DFT results

[r2SCAN] rhombohedral Al₂GaGe (space group R3m, #160): field gradient Vzz (Ga) = 2.32 ×10²¹ V/m², field gradient's asymmetry (Ga) = 0.00, quadrupole coupling size (Ga) = 9.60 MHz, highest NQR line (Ga) = 4.80 MHz, field gradient Vzz (Ge) = 3.27 ×10²¹ V/m², field gradient's asymmetry (Ge) = 0.00
[r2SCAN] SrMgInGe2 (space group I-4m2): field gradient Vzz (Ge) = -12.1 ×10²¹ V/m², field gradient's asymmetry (Ge) = 0.63, quadrupole coupling size (Ge) = 57.5 MHz, highest NQR line (Ge) = 9.26 MHz
[r2SCAN] tetragonal Ru₄V₃Nb (space group P4/mmm, #123): field gradient Vzz (Nb) = -2.69 ×10²¹ V/m², field gradient's asymmetry (Nb) = 0.00, quadrupole coupling size (Nb) = 20.8 MHz, highest NQR line (Nb) = 3.47 MHz
[r2SCAN+rVV10] trigonal ordered Rb₀.₅K₀.₅SnAs (space group P3m1, #156): field gradient Vzz (Rb) = -4.42 ×10²¹ V/m², field gradient's asymmetry (Rb) = 0.00, quadrupole coupling size (Rb) = 14.3 MHz, highest NQR line (Rb) = 7.13 MHz, field gradient Vzz (K) = -0.95 ×10²¹ V/m², field gradient's asymmetry (K) = 0.00
[r2SCAN+rVV10] monoclinic Sc₆CoTe₅ (space group C2/m, #12): field gradient Vzz (Co) = 8.62 ×10²¹ V/m², field gradient's asymmetry (Co) = 0.33, quadrupole coupling size (Co) = 87.5 MHz, highest NQR line (Co) = 18.5 MHz
[r2SCAN+rVV10] CsLiTl2Se2 (space group Pmc21): field gradient Vzz (Cs) = -9.96 ×10²¹ V/m², field gradient's asymmetry (Cs) = 0.09, quadrupole coupling size (Cs) = 0.826 MHz, highest NQR line (Cs) = 0.177 MHz, field gradient Vzz (Li) = 0.26 ×10²¹ V/m², field gradient's asymmetry (Li) = 0.06
[r2SCAN] tetragonal ordered MgIn₀.₅Ga₄.₅ (space group P4/mmm, #123): field gradient Vzz (In) = 3.32 ×10²¹ V/m², field gradient's asymmetry (In) = 0.00, quadrupole coupling size (In) = 62.0 MHz, highest NQR line (In) = 10.3 MHz
[r2SCAN+rVV10] CrTeI (space group Pmmn): field gradient Vzz (Cr) = 2.66 ×10²¹ V/m², field gradient's asymmetry (Cr) = 0.42, quadrupole coupling size (Cr) = 9.64 MHz, highest NQR line (Cr) = 4.96 MHz, field gradient Vzz (Te) = -8.99 ×10²¹ V/m², field gradient's asymmetry (Te) = 0.62
[r2SCAN] tetragonal Sn₃CuPt₄Ca₂ (space group P4̄m2, #115): field gradient Vzz (Ca) = 2.14 ×10²¹ V/m², field gradient's asymmetry (Ca) = 0.10, quadrupole coupling size (Ca) = 2.11 MHz, highest NQR line (Ca) = 0.452 MHz, field gradient Vzz (Cu) = -0.66 ×10²¹ V/m², field gradient's asymmetry (Cu) = 0.00
[r2SCAN+rVV10] triclinic C₈H₂₁Cl₂NOPdS₂ (space group P1̄, #2): field gradient Vzz (N) = -3.81 ×10²¹ V/m², field gradient's asymmetry (N) = 0.66, quadrupole coupling size (N) = 1.88 MHz, highest NQR line (N) = 1.72 MHz, field gradient Vzz (O) = -14.3 ×10²¹ V/m², field gradient's asymmetry (O) = 0.80
[r2SCAN] tetragonal Ga₉AgY₂ (space group P4/mmm, #123): field gradient Vzz (Y) = 0.47 ×10²¹ V/m², field gradient's asymmetry (Y) = 0.00, field gradient Vzz (Ag) = 1.06 ×10²¹ V/m², field gradient's asymmetry (Ag) = 0.00
[r2SCAN+rVV10] monoclinic Pu₂CeRb₂S₆ (space group C2/m, #12): field gradient Vzz (Rb) = -5.02 ×10²¹ V/m², field gradient's asymmetry (Rb) = 0.00, quadrupole coupling size (Rb) = 16.2 MHz, highest NQR line (Rb) = 8.11 MHz
[r2SCAN] orthorhombic IrTaSi (space group Pnma, #62): field gradient Vzz (Ta) = -12.3 ×10²¹ V/m², field gradient's asymmetry (Ta) = 0.19, quadrupole coupling size (Ta) = 943 MHz, highest NQR line (Ta) = 201 MHz, field gradient Vzz (Si) = 0.70 ×10²¹ V/m², field gradient's asymmetry (Si) = 0.29
[r2SCAN+rVV10] tetragonal ReCs₂IBr₅ (space group I4mm, #107): field gradient Vzz (Cs) = -1.11 ×10²¹ V/m², field gradient's asymmetry (Cs) = 0.26, quadrupole coupling size (Cs) = 0.092 MHz, highest NQR line (Cs) = 0.020 MHz, field gradient Vzz (Re) = 1.16 ×10²¹ V/m², field gradient's asymmetry (Re) = 0.00
[r2SCAN+rVV10] tetragonal La₄GeSe₃ (space group I4/mmm, #139): field gradient Vzz (Ge) = -2.66 ×10²¹ V/m², field gradient's asymmetry (Ge) = 0.00, quadrupole coupling size (Ge) = 12.6 MHz, highest NQR line (Ge) = 2.10 MHz
[r2SCAN+rVV10] orthorhombic PdBaSb₃ (space group Cmcm, #63): field gradient Vzz (Ba) = -4.17 ×10²¹ V/m², field gradient's asymmetry (Ba) = 0.29, quadrupole coupling size (Ba) = 23.8 MHz, highest NQR line (Ba) = 12.1 MHz, field gradient Vzz (Pd) = -3.66 ×10²¹ V/m², field gradient's asymmetry (Pd) = 0.68